Calculated properties

Within r2SCAN+rVV10, ZrBaGeO5 (space group #15) (remark: doubtful) is found to have a hole effective mass (harmonic mean over directions) of 0.947 m_e.